Compound  Space group  System  Functional  Remark  Work function [eV]
TiZn3  -  (0001)-oriented slab, about 8 Å thick, with Ag for the outermost Zn  r2SCAN  -  4.64
SrCaAg  I4mm  (100) surface, 3.8 Å film  r2SCAN  doubtful: the cells may differ in a second way, such as a distortion that only some of them made, so their differences needn't come from the stated change  3.12
hexagonal PdSn  #194  (11-20) slab, 4.1 Å film  PBEsol  -  4.56
tetragonal VW3Cr4  #123  (110) slab, 8.4 Å film  PBEsol  -  4.89
Bi2S2Se  -  neutral antisite Bi on the S sublattice in a sheet, 35-atom cell  r2SCAN  doubtful  6.18
TaCo  P63/mmc  (10-10) surface, 12.9 Å film  HSE06  -  4.49
tetragonal SrCuGaN  #129  (100) slab, 15.0 Å film  LDA  -  3.08
Ta2Ru  P4/mmm  (110) surface, 4.5 Å film  PBEsol  -  4.52
CoNi2  -  (001)-oriented slab, about 10 Å thick, with Pt for the outermost Ni  HSE03  -  4.94
tetragonal Hf2Zr3C2N3  #139  (110) slab, 9.2 Å film  HSE12s  -  2.44
RuPS  P21/c  (001) surface, 8.1 Å film  BLYP  -  4.62
hexagonal Hf3Rh2NiGa3  #189  (10-10) slab, 18.4 Å film  HSE12s  -  4.00
tetragonal V6Ga2C  #139  (101) slab, 13.2 Å film  SG4  -  4.25
trigonal In2Au2Sn  #164  (0001) slab, 12.8 Å film  r2SCAN  doubtful  4.09
LaUAs2  P4/mmm  (110) surface, 11.8 Å film  PBEsol  -  3.42
Sc4Co2Au  -  (0001)-oriented slab, about 14 Å thick (on the ordered crystal's own axes), with Y for the outermost Sc  HSE06  -  2.32
rhombohedral Sc2Ag2C  #166  (11-20) slab, 9.7 Å film  HSE06  -  2.93
D022 TaNi3  -  (100) slab, 7.2 Å film  PBEsol  -  4.71
tetragonal ScTiO  #129  (110) slab, 8.9 Å film  LDA+U  -  3.42
hexagonal Au2Cu  #189  (10-10) slab, 19.5 Å film  vdW-DF-C09  -  4.90
YAu3Ga2  C2/m  (100) surface, 22.9 Å film  TM  -  4.46
Ir2PdGa3  P4/mmm  (101) surface, 8.4 Å film  r2SCAN  -  4.34
hexagonal NpIrSn  #189  (10-10) slab, 19.0 Å film  LDA  -  3.59
monoclinic Sc3Se2S2  #12  (001) slab, 12.8 Å film  r2SCAN  -  4.26